Simulation summary

monoclinic Lu2O2(O2) (C2/m, No. 12) by DFT (r2SCAN) -> shear modulus 78 GPa, Young's modulus 203 GPa
tetragonal ordered CuGa0.5Al0.5S2 (I-4, No. 82), interstitial manganese by r²SCAN, against HSE06's band edges -> defect's donor level, below the conduction-band bottom 0.61 eV, defect's deepest level, from the nearer band edge 0.61 eV
trigonal BiCo2O6 (P-31m, No. 162) by DFT (r2SCAN) -> bulk modulus 127 GPa
tetragonal Ba2ZnN2 (I4/mmm, No. 139) by DD-RSH-CAM with spin-orbit coupling -> calculated excess of the least direct gap over the band gap by DD-RSH-CAM 0.11 eV
monoclinic Cs12Hg11ZnSb12Se36 (Cm, No. 8) by HSEsol -> volume 31.6 Å³ per atom
rhombohedral TmSc(BO3)2 (R-3, No. 148) by hybrid DFT (HSE06) (remark: 4f levels left out) -> calculated least direct gap 6.62 eV, calculated band gap with spin-orbit coupling 6.62 eV
trigonal In3BiTe (P3m1, No. 156) by r²SCAN+rVV10 -> energy of formation -0.11 eV per atom
tetragonal AgMg2AlTe4 (I-42m, No. 121), native silver interstitial by the study of a defect in HSE06 (with r²SCAN+rVV10's lattice and size correction) -> defect's donor level by HSE06, below the conduction-band bottom 0.79 eV, defect's acceptor level by HSE06, above the valence-band top 2.68 eV, defect's deepest level by HSE06, from the nearer band edge 0.79 eV